Within r2SCAN+rVV10, C14H18BrNO3 (space group P-1, triclinic) is found to have a nearest neighbours (H–N) of 1.02 Å, a nearest neighbours (C–H) of 1.08 Å, a nearest neighbours (C–O) of 1.21 Å, a nearest neighbours (C–N) of 1.37 Å, a nearest neighbours (C–C) of 1.38 Å and a nearest neighbours (C–Br) of 1.91 Å.
Mg3Ca2 (space group P4/mmm, tetragonal) was studied in r²SCAN, where its nearest neighbours (Mg–Mg) equals 3.17 Å and its nearest neighbours (Ca–Mg) equals 3.41 Å.
In2AlCrTe6 (space group C2/c) was studied in r2SCAN+rVV10, where its nearest neighbours (Al–Te) equals 2.75 Å, its nearest neighbours (In–Te) equals 2.76 Å and its nearest neighbours (Cr–Te) equals 2.77 Å.
Cu4IrNi4 (space group I4/mmm, tetragonal) was studied in r²SCAN, where its nearest neighbours (Cu–Cu) equals 2.49 Å, its nearest neighbours (Ni–Ni) equals 2.51 Å and its nearest neighbours (Ni–Ir) equals 2.52 Å.
Within r²SCAN, Mg8InGa5 (space group I-4) is found to have a nearest neighbours (Mg–Ga) of 2.71 Å and a nearest neighbours (Mg–In) of 2.86 Å.
Within r2SCAN+rVV10, Cs4OF2 (space group Pbam, orthorhombic) is found to have a nearest neighbours (Cs–O) of 2.78 Å and a nearest neighbours (Cs–F) of 2.98 Å.
Within r²SCAN, PtMg5 (space group Pmma, orthorhombic) is found to have a nearest neighbours (Mg–Pt) of 2.68 Å.
Within r²SCAN, ZnRuTa (space group Cmcm, orthorhombic) is found to have a nearest neighbours (Zn–Zn) of 2.51 Å, a nearest neighbours (Ru–Zn) of 2.61 Å and a nearest neighbours (Ta–Ru) of 2.62 Å.
Ni3CuN (space group Pm-3m) was studied in r²SCAN, where its nearest neighbours (Ni–N) equals 1.85 Å and its nearest neighbours (Ni–Cu) equals 2.62 Å.
PuRb3F6 (space group C2, monoclinic) was studied in r²SCAN, where its nearest neighbours (Pu–F) equals 2.27 Å and its nearest neighbours (Rb–F) equals 2.72 Å.
Within r2SCAN+rVV10, V2NiSe4S2 (space group C2/m, monoclinic) is found to have a nearest neighbours (Ni–S) of 2.17 Å, a nearest neighbours (Ni–Se) of 2.31 Å, a nearest neighbours (V–S) of 2.35 Å and a nearest neighbours (V–Se) of 2.50 Å.
PaBiLi2O6 (space group R-3, rhombohedral) was studied in r²SCAN, where its nearest neighbours (Li–O) equals 1.95 Å, its nearest neighbours (Bi–O) equals 2.10 Å and its nearest neighbours (Pa–O) equals 2.18 Å.